Calculated properties

Calculations on Rh on In's site in ZnInGaO4 (R3m) with DD-RSH-CAM (remark: further charges may be stable) yield an emission width at 300 K (electron capture at charge +1) of 0.59 eV.

Calculations on a (111) slab of cubic NbHf₃O (#221) (outermost layer O, subsurface Hf₃Nb) with DFT (r2SCAN) yield a work function of 4.18 eV.

Calculations on a (010) slab of orthorhombic calcium titanium oxide (outermost layer O, subsurface Ti, from the bulk band edges) with hybrid DFT (HSE06) yield an electron affinity of 3.71 eV.

Calculations on a (100) slab of orthorhombic Li₇Ge₂ (#65) (outermost layer 2 Li, subsurface Li₃Ge) with DFT (r2SCAN) yield a work function of 2.52 eV.

Calculations on a (010) slab of orthorhombic ZnCd₂S₃ (#44) (outermost layer CdS, subsurface ZnS, from the bulk band edges) with hybrid DFT (HSE06) yield an ionization potential of 6.60 eV.

With RPA+ on HSE06's orbitals, we obtain for diffusion of Mg-site Li via Mg vacancies in magnesia (rock-salt, q=-3) (remark: The guest and the vacancy have formal charges of one sign, so they may repel, and be kept together only by the definition; this method missed its lab check) a migration barrier (in all three dimensions) of 1.42 eV.

With r²SCAN+rVV10, we obtain for tetragonal copper tungsten selenide (#111) an exfoliation energy of 18.5 meV/Å², an exfoliation energy of 80 meV/atom and an exfoliation energy from a better stacking of 20.3 meV/Å².

With r²SCAN with HSE06 band edges, we obtain for C_O in β-tantalum oxynitride (remark: further charges may be stable) a transition level above valence band (+4/+2) of 1.20 eV, a transition level below conduction band (+4/+2) of 1.92 eV, a transition level above valence band (+2/-2) of 2.05 eV and a transition level below conduction band (+2/-2) of 1.07 eV.

With DD-RSH-CAM, we obtain for C_O in epsilon-bismuth trioxide (crystallographic site 8e, x/a = 0.13, y/b = 0.06, z/c = 0.83) (remark: further charges may be stable) a transition level above valence band (+4/-2) of 3.09 eV and a transition level below conduction band (+4/-2) of 0.86 eV.

Calculations on a (001) slab of tetragonal Zr₃P (#86) (outermost layer P (out of ZrP), subsurface Zr (out of ZrP), Zr, Zr, Zr, Zr and ZrP) with DFT (r2SCAN) yield a work function of 3.75 eV.

With DFT (r2SCAN), we obtain for a (001) slab of monoclinic GaIn₂Cu₃Se₆ (#5) (outermost layer CuInSe₂, subsurface CuSe, from the bulk band edges) an electron affinity of 4.85 eV.

With r²SCAN with HSE06 band edges, we obtain for Cu_La in hexagonal CuLa₃SiS₇ (#173) (remark: further charges may be stable) a transition level above valence band (-1/-2) of 1.03 eV and a transition level below conduction band (-1/-2) of 1.64 eV.

Calculations on a (10-110) slab of rhombohedral barium borate (#167) (outermost layer O, subsurface BO, from the bulk band edges) with hybrid DFT (HSE06) yield an ionization potential of 7.23 eV.

Calculations on Pb2Fe(CN)6 (P-3) with r²SCAN+rVV10 yield an exfoliation energy of 47.8 meV/Å², an exfoliation energy of 140 meV/atom, an exfoliation energy without relaxing the layer of 73.6 meV/Å² and a layer ionisation energy of 4.75 eV.

Calculations on the (101) surface of AgFeS2 (I-42d) (ending in S over Fe, from the bulk band edges) with hybrid DFT (HSE06) yield an electron affinity of 4.97 eV.

Calculations on Vac_N in monoclinic Ga₃ScN₄ (#8) (Wyckoff site 2a, x = 0.06, y = 0, z = 0.71) with DD-RSH-CAM (remark: further charges may be stable) yield a zero phonon line (electron capture at charge +2) of 2.50 eV, a relaxation energy (electron capture at charge +2) of 0.85 eV, a mean phonon energy (electron capture at charge +2) of 43 meV, a lower bound on the Huang Rhys factor (electron capture at charge +2) of 19.8, a classical barrier to nonradiative capture (electron capture at charge +2) of 0.80 eV and an emission peak if radiative (electron capture at charge +2) of 1.65 eV.

With DFT (r2SCAN), we obtain for the (110) surface of rock-salt TiN (Fm-3m) (ending in TiN over TiN) a tensile surface stress averaged over directions of 1.5 N/m.

With hybrid DFT (HSE06), we obtain for Al on Zr's site next to Sc on Hf's site in HfZrO4 (Pc) (an ordered alloy) (remark: Al_Zr–Sc_Hf can rearrange into a lower defect; shallow levels aren't counted) a lowest stable charge of -2 e.

Calculations on interstitial F in Rb2NaHoF6 (I4/m) with r²SCAN with HSE06 band edges yield a unpaired electrons (charge +1) of 0.00, a unpaired electrons (charge 0) of 1 and a unpaired electrons (charge -1) of 0.00.

Calculations on a (010) slab of orthorhombic Zn₅Te₄S (#44) (outermost layer Te, subsurface Zn and Zn, from the bulk band edges) with r²SCAN+rVV10 yield an electron affinity of 3.78 eV.

With r²SCAN+rVV10 with HSE06 band edges, we obtain for La vacancy in La2S3 (Pnma) (site 4c at 0.14 0.25 0.2) (remark: further charges may be stable) a transition level above valence band (+3/+1) of 0.43 eV, a transition level below conduction band (+3/+1) of 1.30 eV, a transition level above valence band (+1/-1) of 0.76 eV, a transition level below conduction band (+1/-1) of 0.97 eV, a transition level above valence band (-1/-3) of 0.84 eV and a transition level below conduction band (-1/-3) of 0.89 eV.

Calculations on Ni_Na in antifluorite disodium sulfide (defect formation energy minimized over growth conditions) with r²SCAN with HSE06 band edges yield a formation energy with Fermi level at valence band top (charge +2) of -0.56 eV, a formation energy with Fermi level at valence band top (charge +1) of -0.40 eV, a formation energy with Fermi level at valence band top (charge 0) of 1.45 eV and a formation energy with Fermi level at valence band top (charge -1) of 4.84 eV.

Calculations on a self-trapped electron in Ga3AlO6 (P-1) with DFT (r2SCAN) (remark: no self-trapped carrier was found) yield a trapping energy of 0.00 eV.

With r²SCAN with HSE06 band edges, we obtain for Biᵢ in antiperovskite BiCa₃N a unpaired electrons (charge 0) of 1 and a unpaired electrons (charge -1) of 0.00.